Computed values

[PBEsol] BiHf₂KO₆ (space group Amm2, no. 38): theoretical band-gap energy = 3.52 eV
[r²SCAN] Al₁₂Nb₂W (space group Cm, no. 8): theoretical band-gap energy = 0.00 eV
[PBEsol] HfO₄Si (space group F-43m, no. 216), +2.4% axial strain along [110] at fixed cross-section: softest optical mode frequency at q = 0 (negative if unstable) = 95.65 1/cm, direction-averaged optical dielectric constant = 2.261, orientationally averaged refractive index in the long-wavelength limit = 1.504 [expt.: unstrained HfO4Si (phase not stated): electronic permittivity 3.8]
[DSH] Br₂Ga (space group Cm, no. 8): theoretical band-gap energy = 4.60 eV
[r²SCAN] La2SbS (space group Imma): density = 5.883 g/cc, mean distance to the closest neighbouring atom = 3.080 angstrom, cell parameter a = 8.842 angstrom, b = 12.49 angstrom, lattice parameter c = 8.823 angstrom, ⟨d⟩ from the S site to its 6 NNs = 3.082 angstrom
[PET-OMat-S (machine-learned potential)] CsLaSe₂ (space group R-3m, no. 166): softest optical mode frequency at q = 0 (negative if unstable) = 49.71 1/cm
[r²SCAN] Y4SiPTeSe (space group Imma), C2/m order with 100% unlike pairs: formation energy = -1.61 eV per atom
[TASK] Sr3Cu2Fe2O5Se2 (space group I4/mmm): theoretical band-gap energy = 0.00 eV
[PBEsol] GaP (space group R-3m), +3% shear strain between [11-20] and [1-100] (remark: doubtful): direction-averaged optical dielectric constant = 12.66, orientationally averaged refractive index in the long-wavelength limit = 3.558 [expt.: unstrained GaP (F-43m): refractive index 3.2 (optical region); unstrained GaP (cubic, F-43m): electronic permittivity 9.11]
[PET-OMAD-S (machine-learned potential)] As₂BiSb₃Y₆ (space group C2/m, no. 12) (remark: without LO-TO splitting): top zone-centre optical mode = 190 1/cm
[r²SCAN+rVV10] Pd₂Se₃ (space group R-3m, no. 166): cell parameter a = 3.709 angstrom, lattice parameter c = 23.86 angstrom, density = 7.882 g/cc, mean distance to the closest neighbouring atom = 2.526 angstrom, smallest first-neighbour distance of palladium = 2.488 angstrom, first-shell Pd bond distance (max.) = 2.678 angstrom
[MACE-MPA-0 (machine-learned potential)] CdCu₄Mg₂O₇ (space group R3m, no. 160): G_Hill = 22.39 GPa, E_VRH = 63.13 GPa, elastic modulus C11 = 164.1 GPa, elastic modulus C12 = 99.12 GPa, elastic modulus C13 = 83.65 GPa, elastic modulus C33 = 184.8 GPa
[MACE-MPA-0 (machine-learned potential)] Fe₂NiRh₅ (space group I4/mmm, no. 139): G_Hill = 115.5 GPa, E_VRH = 295.0 GPa, ν_VRH = 0.277, polycrystalline P-wave velocity = 5.981 km/s, vt (polycrystal) = 3.320 km/s, Debye temperature from elastic constants = 461.5 K
[r²SCAN] GaInMo₂O₈ (space group Imm2, no. 44), shear strain of +3% between the [001] and [010] directions: total magnetic moment per atom = 0.17 μB/atom
[PET-OMat-S+D3(BJ) (machine-learned potential)] CdMg₂Te₄Zn (space group I-42m, no. 121): G_Hill = 13.65 GPa, E_VRH = 36.79 GPa, highest phonon frequency at q = 0 for the cell used in the calculation = 282.2 1/cm, configurational energy (P-4m2 ordering taken as zero) = -3.206 meV per atom, ν_VRH = 0.348, polycrystalline P-wave velocity = 3.507 km/s
[MACE-MPA-0 (machine-learned potential)] Fe2Ni (space group Immm): formation energy = 0.04 eV per atom
[PBEsol] AlNb₄ (space group Fmmm, no. 69), -0.75% strain applied along the [001] axis: N(E) within ~0.2 eV of EF = 0.984 states/eV per atom, strain energy per atom = 0.526 meV per atom, applied uniaxial stress (σ > 0 for tension) = -1.289 GPa
[LDA] B2 MnNi: N(E) within ~0.2 eV of EF = 0.827 states/eV per atom, mean Fermi speed = 3.437 10⁵ m/s, spin polarisation in the vicinity of the Fermi level = -58.03 %, maximum site-projected spin moment = 3.262 μ_B
[r²SCAN] CdGe₂ (space group R-3m, no. 166): atomic volume = 22.4 Å³/atom
[GW (G0W0 from r²SCAN)] InO₃Si (space group P-31m, no. 162): theoretical minimum direct band gap = 4.316 eV
[MS-B86bl] AlGaMg₄Pd₂ (space group P-62m, no. 189) (remark: doubtful: the k-mesh, or the interpolation on it, may be too coarse): N(E) within ~0.4 eV of EF = 0.285 states/eV per atom
[BLYP] CCd₂LaOs₂ (space group P4/mmm, no. 123) (remark: doubtful: it includes the strain energy of another functional's geometry): formation energy = 0.05 eV per atom
[HSE06+D3(BJ)] S₃Se₃Sn₂Ta (space group P3m1, no. 156) (remark: doubtful: it includes the strain energy of another functional's geometry): formation energy = -0.63 eV per atom
[PBEsol] In7Pb5 (space group Pmm2), +0.75% biaxial strain in the (001) plane: N(E) within ~0.4 eV of EF = 0.470 states/eV per atom, average in-plane normal stress (+ tensile, − compressive) = 0.369 GPa